First-principles data

| crystal | symmetry | system | method | remark | result |
|---|---|---|---|---|---|
| monoclinic Ga₂O₃ | - | Cr_Ga, 6-fold O-coordinated Ga site, mean distance 2.00 Å, total magnetic moment 2 μB for q = +1 and 3 μB for q = 0 | HSE06 + one-dimensional multiphonon theory | the host also self-traps holes; such values missed their lab check badly, and real capture can be far faster | direct NMP hole capture cross section, 300 K, charge state 0 5e-16 cm²; direct NMP hole capture cross section, 150 K, charge state 0 6.7e-16 cm²; direct NMP hole capture cross section, 450 K, charge state 0 4.3e-16 cm²; nonradiative hole capture coefficient at 300 K, direct multiphonon emission, for a centre initially in charge state 0 3e-09 cm³/s; local Arrhenius activation energy of the cross-section for capturing a hole at charge 0, near 300 K -0.01 eV |
| layer of atomic N on the Mo(110) surface | - | N at a coverage of 10.7 × 10¹⁸ atoms m⁻² | rev-vdW-DF2 | this method missed its lab check on pure metals | mean adsorption energy per N atom (N taken from gaseous NH3 minus 3/2 H2, negative if exothermic) -0.53 eV |
| Cu2O(100) with 5.6 bridging OH per nm² (a model of copper's native oxide) | - | reaction Ru(tmm)(CO)3 → Ru(tmm)(CO)2* + CO (Ru(tmm)(CO)3 = tricarbonyl(trimethylenemethane)ruthenium), 1.43 nm² cell, gas at 10 Pa | transition-state theory on rev-vdW-DF2//r²SCAN+rVV10 | this method missed its lab check on sticking probabilities; the saddle may be that of another motion | log10 of net reaction events per site per second at 150 °C, disregarding competing reactions -12.9; log10 of net reaction events per site per second at 250 °C, disregarding competing reactions -10.7; log10 of net reaction events per site per second at 350 °C, disregarding competing reactions -9.2; log10 of net reaction events per site per second at 450 °C, disregarding competing reactions -8.1 |
| Al1 N1 | P6₃mc | wurtzite, uniaxial tension along [101̄0], all other stress components relaxed | r2SCAN meta-GGA | not checked against measurements; the crystal gives way abruptly | ε_eng at peak tensile stress 15.6 % |
| N1 Nb2 | P3̄1m | H bound to the Nb vacancy, H with 3 Nb and 1 N neighbors, including Nb vacancy formation, chemical potentials from gaseous H₂ for H and the pure element for Nb | PBEsol on rescaled r²SCAN geometries | not checked against measurements | solution energy without ZPE correction 2.61 eV; ZPE-corrected solution energy (ZPE from r2SCAN) 2.67 eV |
| TiBr₄(ads) → TiBr₃(ads) + Br(ads) on Al-terminated Al₃Ti(110) | - | - | RPBE//rev-vdW-DF2 | the program warned about an electronic state; no saddle was found on the path | peak energy of the proposed reaction pathway with respect to the adsorbed reactant 0.21 eV |
| single gas-phase pair of neutral Be and Fe atoms | - | lowest electronic state found, head-on collision, vs. center-of-mass energy | scalar-relativistic MP2 | not checked against measurements | apsis of the collision at 10 eV 1.103 Å; apsis of the collision at 30 eV 0.871 Å; apsis of the collision at 100 eV 0.653 Å; apsis of the collision at 300 eV 0.4607 Å; apsis of the collision at 1000 eV 0.2882 Å; apsis of the collision at 3000 eV 0.1729 Å |
| amorphous In-Zn-O with In:Zn = 1:2 | - | Zn atom (neighbours O at 1.93, 1.94, 2.07 and 2.08 Å; H at 1.79 Å; nearest metal Zn at 2.99 Å; 1.79 Å from the defect) at interstitial H (charge 0; as H on metal; nearest metals Zn at 1.8 Å, Zn at 2.0 Å, In at 2.2 Å, Zn at 3.1 Å and Zn at 3.1 Å) | HSE06 on r²SCAN geometries | a learned potential made the glass; the structure isn't a minimum in HSE06; this form is never the stable one in HSE06 | N_s↑ − N_s↓ in the atom's PAW sphere -0.014 electrons; p-projected spin density integrated over the atomic PAW sphere 0.000 electrons; net spin of d character in the atom's projector augmented-wave sphere 0.066 electrons |
| one Pd atom on free-standing monolayer h-BN with a single B vacancy | - | at the transition state for passing through | r²SCAN+rVV10 | - | energy cost of deforming the sheet 1.11 eV |
| Mg_3 cluster on the clean α-Al₂O₃(0001) surface | - | lowest in energy among the heaped or upright isomers | r²SCAN+rVV10 | - | shortest Mg-Mg bond length in the cluster 2.91 Å; distance to the nearest surface O atom 2.05 Å; Hirshfeld-partitioned net spin moment on the supported cluster 0.0 Bohr magnetons; adhesion energy relative to the free cluster frozen in its supported geometry (positive = bound) 4.38 eV |
| isolated TiO₂(100) slab of 8 cation layers cleaved from bulk anatase (I41/amd) | - | 2×1 surface unit cell, area 72 Å², H₂O adsorbed on both sides, 4 on each | r²SCAN+rVV10 | not checked against measurements; sensitive to the arrangement of H | abs(E_vac(top face) − E_vac(bottom face)) 0.01 eV; shift in bulk-based ionization potential from the bare-slab value (averaged over both surfaces) -0.72 eV |
| H at an interstitial site in a-InGaZnO₄ | - | N = 168 atoms, sample 7 | HISS | a learned potential made the glass; not checked against measurements | charge transition level ε(+1/-1) below the CBM using the lowest-energy site of each charge state (-1 state restricted to the hydride) -0.50 eV; E_CBM − ε(+1/-1), each charge state in its own ground-state site -0.10 eV |
| B2 V3 | P4/mbm | (101)-oriented single crystal, current direction [010], completely diffuse boundary scattering at the surfaces | r²SCAN + a Boltzmann size-effect model | not checked against measurements; its bulk resistivity comes from a calculation that missed its lab check | resistivity at 295 K for a film thickness of 5 nm 35.9 uOhm cm; resistivity at 295 K for a film thickness of 10 nm 24.2 uOhm cm; resistivity at 295 K for a film thickness of 20 nm 17.9 uOhm cm |
| ordered In₀.₇₅Al₀.₂₅As | P4̄3m | Cuᵢ, ordered alloy | DD-RSH-CAM | a lower state may be missing; this method missed its lab check | q_max (stable charge states) 1 e; lowest thermodynamically stable charge state 0.00 e |
| monoclinic HfO₂ | - | Sn_Hf–V_O pair, 3-coordinate O site, mean O–Hf bond length 2.08 Å, spin-only moments 0 μB (charge +2) and 1 μB (charge +1), charge +1 in a higher-lying local minimum | r2SCAN meta-GGA | one charge is never the lowest (negative U) | total mass-weighted distortion ΔQ (+2/+1) 3.94 amu^½ Å; ΔR_max between charge states +2 and +1 0.41 Å |
| clean CoSi₂(111) surface with Si–Co–Si trilayer termination | - | C atom (in C4H10AlO; bonded to 3 H and C; one of 2 alike) of reacted AlMe2(OiPr) (split into C4H10AlO (on Co and Si) and CH3 (on Si)), coverage = 0.91/nm2 | PBEsol ΔSCF on r²SCAN+rVV10 geometries | its lab check passed, but had no case like this; other products may be lower; the hole is probably overscreened in this small cell | C 1s XPS peak position on a Fermi-referenced binding-energy scale calibrated with one measured line 285.20 eV |